crystal; system; method; remark; result
substitutionally Ge-doped MgZnO2 (Pmc21, 6.25% of Zn sites, 1.3×10²¹ cm⁻³); ordered (non-random) alloy, ordered array of neutral dopants, undoped-host r2SCAN cell, site point group Cs, SOC off; r2SCAN; "not checked against measurements; another form is close in energy, and other methods may prefer it"; "shift of the valence band edge on doping (aligned at the host's cores) -0.001 eV; spectral weight kept by the valence band edge 81 %; share of the valence band edge on Ge 0.0 %"
substitutionally Br-doped w-CdS (P6₃mc), Br_S at 2.78% site fraction of the S sublattice, 5.5×10²⁰ cm⁻³; periodically arranged neutral impurities, cell dimensions from r2SCAN+rVV10 for the undoped crystal, no spin-orbit interaction; HSE06 on r2SCAN geometries; not checked against measurements; "shift of the valence band edge on doping (aligned at the host's cores) -0.030 eV; spectral weight kept by the valence band edge 95 %; share of the valence band edge on Br 0.4 %; shift of the conduction band edge on doping (aligned at the host's cores) -0.101 eV; spectral weight kept by the conduction band edge 100 %; share of the conduction band edge on Br 0.8 %"